Computed values

amorphous SiO2 with 4.1 OH per nm², H2 adsorbed on a full inhibitor layer of 1,2,4-triazole (bound by triazole + OH* → C2H2N3* + H2O; 3.4 per nm²), 1.45 nm² cell, gas at 10 Pa by transition-state theory on r2SCAN+rVV10 (remark: this method missed its lab check on layers' densities and losses; one patch of a glass that a learned potential made; the slab has a lower form) -> log10 of the equilibrium fractional coverage by the intact molecule, ignoring reactions (250 °C) -8.0
amorphous SiOC (9 at.% C, no H, modeled as Si42C10O64), one He atom, at one cell's lowest site, centred 2.97 Å from the nearest atom of the undisturbed glass, closest contacts He to O 2.98 Å and He to O 2.98 Å by PBE0-D3(BJ) on r2SCAN+rVV10 geometries (remark: not checked against measurements; the glass is a bond-switching model) -> solution energy (from the free gas, negative if bound) -0.05 eV
gas-phase reaction InCl3(PH3) → InCl3 + PH3 by PBE0-D3(BJ) (remark: this method missed its lab check) -> bond dissociation enthalpy at 298 K 70.9 kJ/mol, reaction entropy at 298 K and 1 bar 130 J/(mol K)
cleavage by aqueous OH⁻ of the P–O bond in the PSG cluster model PO(OH)2-OSi(OH)3, 3 extra explicit H2O, [etchant] = 1 M, direct route, no adduct by PBE0-D3(BJ)/SMD//B3LYP-D4 (remark: this method missed its lab check) -> Gibbs energy barrier at 25 °C (largest rise from the reactants or any minimum reached first) 133.6 kJ/mol, log10 of the Eyring rate per bond in s⁻¹ (25 °C, 1 mol/L of etchant) -10.6
an isolated pair of neutral Ne and Si atoms, lowest electronic state found, relative to the separate atoms by scalar-relativistic r2SCAN (remark: not checked against measurements) -> interaction energy (0.35 Å apart) 941.9 eV, interaction energy (0.4 Å apart) 673.8 eV, interaction energy (0.45 Å apart) 500.6 eV, interaction energy (0.5 Å apart) 385.6 eV, interaction energy (0.6 Å apart) 248.9 eV, interaction energy (0.7 Å apart) 148.9 eV
ZrReSi (P-62m), r2SCAN structure by PBEsol -> mean Fermi velocity 3.61 ×10⁵ m/s
ligand-exchange pathway from Al(CH3)2Cl + SiH2Cl2 to Al(CH3)Cl2 + SiH2ClCH3 in the gas phase by transition-state theory with Eckart tunneling on PBE0-D3(BJ)//ωB97X-D3(BJ) (remark: not checked against measurements) -> log10 of the rate constant in cm³ molecule⁻¹ s⁻¹ (100 °C, high-pressure limit) -24.9, log10 of the rate constant in cm³ molecule⁻¹ s⁻¹ (200 °C, high-pressure limit) -22.9, log10 of the rate constant in cm³ molecule⁻¹ s⁻¹ (300 °C, high-pressure limit) -21.5, log10 of the rate constant in cm³ molecule⁻¹ s⁻¹ (400 °C, high-pressure limit) -20.5
the gas-phase reaction ReCp(CO)2(PMe3) → ReCp(CO)(PMe3) + CO by a collision-limit estimate on r2SCAN-D4//PBE0-D3(BJ) (remark: not checked against measurements; a ground state's spin is unsure) -> log10 of an upper bound on the high-pressure rate constant in s⁻¹ (200 °C) -18.5, log10 of an upper bound on the high-pressure rate constant in s⁻¹ (300 °C) -12.0, log10 of an upper bound on the high-pressure rate constant in s⁻¹ (400 °C) -7.5
amorphous phase of In-Ga-Zn-O with 3:1:1 cation stoichiometry, O atom (bonded to 4 In at 2.18 to 2.30 Å), pristine structure from quench run 2 by HSE06 on r2SCAN geometries (remark: such values missed their lab check; a learned potential made the glass) -> quadrupole coupling C_Q of ¹⁷O 2.42 MHz
CoSi2(111) (clean, Si-Co-Si termination), etch step HF(g) → F (on 1 Si) + H (on 1 Co and 1 Si) (HF breaking its H-F bond), 1.10 nm² supercell by r2SCAN+rVV10 (remark: not checked against measurements) -> activation barrier (from the adsorbed state) 0.24 eV, transition-state energy (relative to the separated reactants) 0.01 eV, reverse barrier 1.91 eV
amorphous Al2O3/amorphous InGaZnO4 heterostructure, O atom (bonded to 1 Ga at 1.88 Å, 2 Zn at 2.04 to 2.06 Å and 1 In at 2.32 Å; 6.6 Å into the amorphous InGaZnO4 from the interface) in a stack by PBEsol ΔSCF on HSE06 geometries (remark: atoms' shifts narrowly missed their lab check; one small model of the interface) -> core-level O 1s binding-energy shift (relative to the mean line inside the amorphous InGaZnO4) 0.46 eV, initial-state part of the O 1s shift (relative to the mean line inside the amorphous InGaZnO4) 0.42 eV, final-state (screening) part of the O 1s shift (relative to the mean line inside the amorphous InGaZnO4) 0.04 eV
TiN(111) with a complete O monolayer at the would-be N positions and 1/3 ML of H bound to O, surface O atom (bonded to 3 Ti; 0.1 Å below the surface's top heavy atom; one of 8 alike) by PBEsol ΔSCF on r2SCAN+rVV10 geometries (remark: its lab check passed, but had no case like this; an idealized termination) -> core-level O 1s binding energy (from the Fermi level, calibrated to one measured line) 530.24 eV
the gas-phase dissociative electron attachment e⁻ + Zr(MeCp) → Zr⁻ + MeCp by CCSD(T)//ωB97X-D3(BJ) (remark: not checked against measurements; a ground state's spin is unsure; an atom's spin-orbit lowering may be too small) -> thermochemical threshold energy at 0 K 3.66 eV
gaseous chlorine (Cl2), Cl atom (bonded to Cl; one of 2 alike), isolated molecular species by r2SCAN on r2SCAN+rVV10 geometries -> Bader charge of Cl (ground state) 0.00 e, Bader charge of Cl (with the core hole, counting its charge) 0.52 e
Li⁺ + I + 2e⁻ channel of gas-phase LiI electron ionization by B2GP-PLYP-D3(BJ)//ωB97X-D3(BJ) (remark: not checked against measurements) -> thermochemical threshold energy at 0 K 8.91 eV
intermediate in the aqueous cleavage of the Si-O bond of Si(CH3)-O at a corner of the cage Si4O6, whose other corners bear H (a cluster model of a low-k organosilicate) by OH⁻, 3 further explicit waters, etchant at 1 mol/L, associative path; at this point: adduct by ωB97M-V/SMD//B3LYP-D4 -> Si-O Wiberg bond order (bond to the leaving group) 0.41, intrinsic atomic orbital charge on the central Si 1.73 e, intrinsic atomic orbital charge on the leaving O -1.03 e
amorphous phase of In-Ga-Zn-O with 5:1:3 cation stoichiometry, In atom (bonded to 6 O; 3.72 Å from the defect) at an O vacancy (charge 0; the missing O was bonded to 2 In, 1 Ga and 1 Zn; nearest metals In at 1.6 Å, In at 2.0 Å, Zn at 2.5 Å, Ga at 2.8 Å and Zn at 3.6 Å) by LAK on r2SCAN geometries (remark: such values missed their lab check, which had only other elements; a learned potential made the glass) -> quadrupole coupling C_Q of ¹¹⁵In 187 MHz
hydroxylated (-111) face of monoclinic-phase HfO2 bearing 2.3 terminal and 2.3 bridging OH groups per square nanometer, O atom (bonded to H and C, and to Hf of the surface; donating an H bond to O) of intact adsorbed acetylacetone (enol), at a coverage of 0.76/nm² by PBEsol ΔSCF on r2SCAN+rVV10 geometries (remark: its lab check passed, but had no case like this; at best metastable, as a reacted form is lower; a bond of the surface opens) -> core-level O 1s binding energy (from the vacuum level of the adsorbate-free surface, calibrated to one measured line) 537.43 eV, core-level O 1s binding-energy shift (relative to the substrate's own line) 2.09 eV
gaseous La(SH), name: (sulfanyl)lanthanum by CCSD(T)//ωB97X-D3(BJ) (remark: not checked against measurements) -> adiabatic ionization energy 5.74 eV, vertical electron affinity 0.93 eV, adiabatic electron affinity 0.97 eV, anion vertical detachment energy 1.04 eV
amorphous InGaZnO4, Zn atom (bonded to 6 O; 3.46 Å from the defect) at an O vacancy (charge 0; the missing O was bonded to 2 In and 2 Ga; nearest metals In at 1.6 Å, Ga at 2.0 Å, Ga at 2.4 Å, In at 2.6 Å and Zn at 2.9 Å) by r2SCAN (remark: such values missed their lab check; a learned potential made the glass) -> quadrupole coupling C_Q of ⁶⁷Zn -12.5 MHz, field-gradient asymmetry η 0.70
benzene adsorbed on bare cubic TaN(100), distorted, coverage 0.65 per nm², intact by rev-vdW-DF2 (remark: the same calculation in r2SCAN+rVV10 missed its lab check; the thin slab distorts; the surface is metastable, as it has a lower form) -> adsorption energy (negative if bound) -1.72 eV
gaseous NH2I⁻, doublet, in loosely held pieces, anion of: iodoamine by ωB97X-D3(BJ) -> Hirshfeld charge on the N atom -0.29 e, Hirshfeld charge on each H atom 0.08 e, Hirshfeld charge on the I atom -0.89 e, Hirshfeld spin population on the N atom 0.91, Hirshfeld spin population on each H atom 0.05, Hirshfeld spin population on the I atom 0.00
pristine W(110), reaction MoCp2H2 → MoH(C5H5)2* + H* (MoCp2H2 = bis(cyclopentadienyl)dihydridomolybdenum) at a full inhibitor layer of butanethiol (bound by BuSH → C4H9* + S* + ½ H2; 2.7 per nm²), less one molecule per cell,, 1.48 nm² slab cell, gas phase at 10 Pa by transition-state theory on rev-vdW-DF2//r2SCAN+rVV10 (remark: not checked against measurements; its electronic state is in doubt; the inhibitors move aside, over an unknown barrier; with estimated vibrations) -> Arrhenius activation energy of the reaction from the adsorbed state (250 °C) 0.55 eV, log10 of the rate constant of the reaction from the adsorbed state in s⁻¹ (250 °C) 7.8, log10 of the reverse rate constant in s⁻¹ (250 °C) 5.0, log10 of the reaction probability per collision (250 °C) 0.0
wurtzite-structure AlN containing 33.3 at.% calcium and 16.7 at.% vanadium relative to total cations, no applied stress, one SQS realization with cell contents Al24Ca16V8N48 by r2SCAN (remark: the same calculation in r2SCAN+rVV10 missed its lab check) -> optical permittivity perpendicular to c 5.79, optical permittivity along c 5.85
Si dangling bond back-bonded to three C atoms near the interface of SiO2 on the polar (0001) and (000-1) faces of 4H-SiC, 0.8 Å into the 4H-SiC from interface 1, the Si face, (0001), of 4H-SiC against SiO2, total charge +1, reaction: Si-H + H in a bond of the channel → bare Si + H2 by HSE06 (remark: one path at one site in one model; the H2 is bound to the site; an end point may not be fully relaxed; this method missed its lab check) -> forward barrier 0.52 eV, reverse barrier 0.92 eV, reaction energy (final less initial state) -0.40 eV
amorphous SiO2 on amorphous InGaZnO4 (model 2), In atom (bonded to 1 N at 2.12 Å and 5 O at 2.13 to 2.31 Å; bonded to the added N; 1.8 Å into the amorphous InGaZnO4 from the interface) at N on O's site with added H (charge 0; 0.6 Å into the amorphous InGaZnO4 from the interface) in a stack by HSE06 (remark: one small model of the interface) -> intrinsic-atomic-orbital (IAO) charge of In (ground state) 1.18 e
Ir(111) at a terrace loading of 1.0 O/nm², etch step *Ir + *O → IrO(g) (the Ir is an adatom, and takes O from the terrace), 1.02 nm² supercell by RPBE//r2SCAN+rVV10 (remark: not checked against measurements; the open-shell product is less sure) -> desorption energy of the gaseous product 3.66 eV, desorption energy of the gaseous product (from its lowest adsorbed form found) 5.00 eV
a shorted capacitor of polar (Pca21) Hf0.5Zr0.5O2 (001) between Co-ended CoSi2(001) electrodes, 8 cation planes thick, ordered alloy, fluorite-type CoSi2 strained to fit the film, abrupt single-domain model, polarization counted from cubic fluorite, polarized from bottom to top, with one O moved from the film's outermost layer into the electrode at the top interface, one per 53 Å², neutral cell, planes counted from the interface that the polarization points away from by r2SCAN+rVV10 (remark: not checked against measurements; the electrode is strained by up to 5.1%) -> density of states at the Fermi level in cation plane 1 0.038 per eV per cation, density of states at the Fermi level in cation plane 2 0.0025 per eV per cation, density of states at the Fermi level in cation plane 3 0.00021 per eV per cation, density of states at the Fermi level in cation plane 4 2.1e-05 per eV per cation, density of states at the Fermi level in cation plane 5 6.9e-05 per eV per cation, density of states at the Fermi level in cation plane 6 0.00075 per eV per cation
gas-phase abstraction Ni(EtCp)2 + H → Ni(cyclo[C(CHCH3)CHCHCHCH])(EtCp) + H2 by transition-state theory with Eckart tunneling on PBE0-D3(BJ)//ωB97X-D3(BJ) (remark: not checked against measurements) -> log10 of the rate constant in cm³ molecule⁻¹ s⁻¹ (100 °C, high-pressure limit) -18.0, log10 of the rate constant in cm³ molecule⁻¹ s⁻¹ (200 °C, high-pressure limit) -16.7, log10 of the rate constant in cm³ molecule⁻¹ s⁻¹ (300 °C, high-pressure limit) -15.7, log10 of the rate constant in cm³ molecule⁻¹ s⁻¹ (400 °C, high-pressure limit) -15.1
reaction C2F3I(g) → CFI(g) + CF2(g), parent molecule: trifluoroiodoethylene by ωB97M-V//ωB97X-D3(BJ) (remark: not checked against measurements) -> bond dissociation energy at 0 K 3.69 eV
Mn at the coincidence boundary between Cu (111) and hexagonal wurtzite AlN (0001) terminated by Al, one solute per 0.72 nm² of interface, lattice-matched at 13:9 surface cells with a 13.9° twist, mismatch strain of -2.2% and -2.2% taken up by AlN by RPBE (remark: not checked against measurements; an idealized interface, with no sites tried inside the AlN) -> segregation energy from a substitutional site in bulk Cu (negative if bound) (most stable site) -0.07 eV
HfN (Fm-3m), Ta migration by the vacancy mechanism, on Hf's site, paired with a vacancy of Hf by r2SCAN -> Bader charge of Ta (in the lowest state) 1.74 e, magnetic moment of Ta (in the lowest state) 0.0 μB, relaxation volume (in the lowest state) -4.8 Å³, shortest Ta-N distance (in the lowest state) 2.23 Å